Simulation summary

Compound  Symmetry  System  Method  Remark  Result
diamond cubic Si  Fd-3m  B on Si's site next to interstitial Co, charge 0, spin 1, about C3v symmetry, nucleus: Si with 4 Si at 2.35 to 2.36 Å, 4.54 Å from the atom with the most spin, mean of 3 alike  r2SCAN on HSE06 geometries  the isotropic part lacks core polarization  isotropic hyperfine interaction with the ²⁹Si nucleus -4.12 MHz; A_dip(²⁹Si) (A∥ = A_iso + 2A_dip) -0.60 MHz
Chevrel LiMo6Se8  -  r2SCAN-optimized geometry  r2SCAN with spin–orbit coupling  -  ρ₀λ product along a (constant mean free path approximation) 43.9 ×10⁻¹⁶ Ω m²; ρ₀λ product along c (constant mean free path approximation) 47.3 ×10⁻¹⁶ Ω m²; ρ×λ figure of merit (constant mean free path, from the isotropic average of the conductivity tensor) 45.0 ×10⁻¹⁶ Ω m²
the reaction MoCl* + H* → Mo* + HCl* on Mo/Si-terminated tetragonal MoSi2(110)  -  -  RPBE//rev-vdW-DF2  a lower minimum lies just before the saddle  activation energy Ea (reference: reactants adsorbed separately) 2.07 eV
alpha-quartz SiO2  P3221  Cu on Si's site, charge 0, spin 3/2, about C2 symmetry, nucleus: O with 2 Si at 1.61 to 1.62 Å, 4.23 Å from the atom with the most spin, mean of 2 alike  HSE06 hybrid DFT  -  isotropic ¹⁷O HFCC -0.42 MHz; ¹⁷O axial hyperfine parameter b with A∥ = a + 2b -2.03 MHz; ¹⁷O quadrupole coupling constant -5.21 MHz; quadrupole asymmetry parameter 0.38; atomic spin population (Voronoi partitioning) 0.032 electrons; net p-electron spin within the atom's projector augmented-wave sphere 0.029 electrons
bare Mo(110) slab  -  Cl atom (in Cl2Mo; bonded to Mo, and to 2 Mo of the surface) of the adsorbed product of the step MoCl3* → MoCl2* + Cl* (earlier: MoCl5 dissociates at its bond to Cl, then the fragment gives Cl to the face), coverage 0.89 × 10¹⁴ cm⁻²  PBEsol ΔSCF on r2SCAN+rVV10 geometries  not checked against measurements; the product may have lower forms  Cl 2p3/2 core-level shift (CLS) from Cl bound to H in gas-phase HCl after conversion to the vacuum scale by adding the adsorbate-free surface's work function -3.08 eV
InP  -  beryllium substitutional on indium, N_defect = 1e20 cm^-3, charge state -1, free-carrier scattering omitted  HSE06 (partly with r2SCAN force constants) + T-matrix and Boltzmann transport  the same calculation in r2SCAN missed its lab check on dopants that give free carriers; the defect's scattering is probably a little low  relative decrease in lattice thermal conductivity κL at room temperature 53 %; defect-induced thermal resistivity at room temperature 16 m K/kW
gaseous SiOCl⁻  -  singlet, anion of: chlorooxosilicon  ωB97X-D3(BJ)  -  Si–O distance 1.541 Å; Si–Cl distance 2.306 Å; Cl–Si–O angle 108 degrees
RuCl2(CO)3 adsorbed on the (100) facet of RuAl with Al as the terminating layer  -  -  optB88-vdW//rev-vdW-DF2  the same calculation in rev-vdW-DF2 missed its lab check on binding energies; some starts fell apart, so it may be short-lived  ΔG_ads (harmonic approximation, 200 °C, 10 Pa) -3.21 eV; ΔG_ads (harmonic approximation, 300 °C, 10 Pa) -2.93 eV; ΔG_ads (harmonic approximation, 400 °C, 10 Pa) -2.65 eV
amorphous Si3N4 slab terminated by NH2 (4.3 nm⁻²) and NH (4.3 nm⁻²)  -  O atom (in C2F3O2; bonded to C, and to Si of the surface) of reacted CF3COOH (split into C2F3O2 (on Si) and H (on N)), coverage 0.86 × 10¹⁴ cm⁻²  HSE06 ΔSCF on r2SCAN+rVV10 geometries  not checked against measurements; one small patch, and a learned potential made the glass; the surface is metastable, as it has a lower form; other products may be lower  chemical shift ΔEb of the oxygen 1s binding energy relative to oxygen bonded to carbon in CF3COOH vapour -1.74 eV
CH3N adsorbed on Si/Ti-terminated Ti5Si3(0001)  -  -  RPBE//rev-vdW-DF2  the same calculation in rev-vdW-DF2 missed its lab check; the program warned about an electronic state  E_form (ref. CH4(g), NH3(g), H2(g)) -0.34 eV
In2O3 with an amorphous structure  -  O atom (bonded to 4 In at 2.07 to 2.47 Å), defect-free, melt-quenched sample 1  HSE06 on r2SCAN geometries  such values missed their lab check; a learned potential made the glass  C_Q(¹⁷O) 5.83 MHz
Pt2Si  I4/mmm  Pt-Si divacancy  DFT (PBEsol)  not checked against measurements  association energy (Si vacancy and Pt vacancy, energy released on pairing) -0.01 eV
amorphous InGaZnO_x (In/Ga/Zn molar ratio 4/1/1)  -  In atom (with a share of the trapped electrons; neighbours O at 2.23, 2.31, 2.33, 2.33 and 2.41 Å; nearest metal In at 2.94 Å; 1.62 Å from the defect) at an O vacancy (charge 0; the missing O was bonded to 2 In and 1 Ga; nearest metals In at 1.6 Å, In at 1.8 Å, Ga at 2.8 Å, In at 3.2 Å and In at 3.9 Å)  LAK ΔSCF on r2SCAN geometries  not checked against measurements; a learned potential made the glass; includes a lasting rearrangement of the glass  In 3d core-level shift (CLS) from the mean In binding energy in the pristine film 0.02 eV
amorphous Al2O3 film surface with an areal OH density of 7.2/nm²  -  reaction O-H* + SiCl4 → O-SiCl3* + HCl, 10 Pa gas pressure, 1.11 nm² cell  transition-state theory on optB88-vdW//r2SCAN+rVV10  r2SCAN+rVV10 missed its lab check on sticking probabilities; a higher saddle may lie on the way; includes a surface proton's move; one patch of a glass that a learned potential made; other bonds change too; the slab has a lower form  Arrhenius activation energy Ea with the adsorbed state as initial state, T = 250 °C 0.14 eV; log k (base 10, k in s⁻¹) for the surface reaction from the adsorbed state at 250 °C 11.2
bcc W(110) / 4 atomic planes of bcc Ta(110) / fcc Cu(111) junction  -  lowest layer named first, shared in-plane supercell holding 7:7:9 surface cells, peak strain 3.8%, angle between close-packed rows across the lower interface 0°, across the upper 6°  PBEsol + Landauer transport  the same calculation in r2SCAN missed its lab check on sharp joins of pure metals; an idealized interface  area-specific resistance 3.30 fΩ m²; mean electron reflectivity seen from the lower W 73.4 %; mean electron reflection probability for incidence from the upper Cu 79.2 %; G/A (Landauer) 0.2315 ×10¹⁵ S/m²
gas-phase reaction AlMeF2 → AlF2 + Me  -  -  ωB97M-V//PBE0-D3(BJ)  not checked against measurements  bond dissociation enthalpy at 298 K 366.4 kJ mol⁻¹; Gibbs free energy of reaction at 298 K and 1 bar 321 kJ mol⁻¹; Gibbs free energy of reaction at 500 K and 1 bar 289 kJ mol⁻¹; Gibbs free energy of reaction at 700 K and 1 bar 257 kJ mol⁻¹
gaseous SiEtCl  -  name: chloro(ethyl)silicon  B2GP-PLYP-D3(BJ)//ωB97X-D3(BJ)  -  EA (adiabatic) 0.87 eV
rutile (TiO2)  -  fluorine substitutional on oxygen, charge 0, spin 1/2, about Cs symmetry, nucleus: O with 3 Ti at 1.90 to 2.04 Å, 2.04 Å from the atom with the most spin  HSE06 hybrid DFT  -  oxygen-17 hyperfine interaction tensor eigenvalue closest to zero 0.53 MHz; intermediate-magnitude principal value of the ¹⁷O hyperfine tensor 4.66 MHz; largest-magnitude principal value of the ¹⁷O hyperfine tensor 5.79 MHz; core-polarisation term of the isotropic ¹⁷O HFCC -0.21 MHz
amorphous InGaZnO_x (In/Ga/Zn molar ratio 1/1/2)  -  O atom (bonded to 2 In and 1 Ga; 3.17 Å from the defect) at an O vacancy holding one H (charge +1; as H on metal; the missing O was bonded to 1 In, 1 Ga and 2 Zn; nearest metals Zn at 1.9 Å, Zn at 1.9 Å, In at 2.3 Å, Ga at 2.9 Å and Ga at 3.6 Å)  LAK on r2SCAN geometries  such values missed their lab check; a learned potential made the glass  C_Q(¹⁷O) 4.35 MHz
fcc Ir(100) with one adsorbed H atom per cell  -  118 Å² surface cell  LAK + Boltzmann transport  the same calculation in r2SCAN missed its lab check  1 − p, with p the Fuchs specularity parameter (0 for specular reflection) 0.316; (ρ − ρ_bulk)·d per surface of a thick film 2.37 μΩ cm nm; diffuse electron scattering cross section per defect 5.9 Å²; increase in ρt over the clean surface, normalized to 1 defect per nm² 0.44 μΩ cm nm
Si-adsorbed RhAl(110) surface in the CsCl structure, 1 Si atom per cell  -  surface cell area 100 Å²  r2SCAN + Boltzmann transport  this method missed its lab check on pure metals; a wider cell would probably scatter more  1 − p, with p the Fuchs specularity parameter (0 for specular reflection) 0.227; surface-scattering contribution to the resistivity–thickness product per surface, thick-film limit, averaged over current directions 6.41 μΩ cm nm; one surface's contribution to (ρ − ρ0)d in a thick film with current along [001] 6.23 μΩ cm nm; one surface's contribution to (ρ − ρ0)d in a thick film with current along [1-10] 6.67 μΩ cm nm; diffuse electron scattering cross section per defect 12.5 Å²; increase in ρt over the clean surface, normalized to 1 defect per nm² 3.53 μΩ cm nm
the gas-phase dissociation Hhfac⁻ → CF3CCHC(O)CF3⁻ + OH  -  parent molecule: hexafluoroacetylacetone (enol)  ωB97M-V//ωB97X-D3(BJ)  not checked against measurements  0 K dissociation energy 3.77 eV
inward diffusion of H at the Ni-terminated δ-Ni2Si(100) surface  -  axes b < a < c, 1.9 H atoms/nm², from its most stable site on the surface to that up to 2.15 Å deep, no tunneling  BEEF-vdW + harmonic transition-state theory on rescaled rev-vdW-DF2 geometries and vibrations  not checked against measurements  log₁₀[k(200 °C)/s⁻¹] 1.8; log₁₀[k(300 °C)/s⁻¹] 3.8; log₁₀[k(400 °C)/s⁻¹] 5.1
H at the coincidence interface of Cu(111) with N-terminated WC-type TaN(0001)  -  one solute atom per 0.66 nm², matched at 4:3 surface cells, rotated by 30°, TaN strained by -0.6% and -0.6%  DFT (PBEsol)  the same calculation in r2SCAN missed its lab check; an idealized interface, with no sites tried inside the TaN; the fracture surfaces are metastable  change in Griffith work of interfacial separation per solute atom (Rice-Wang, negative if embrittling), solute on the TaN fracture surface -1.62 eV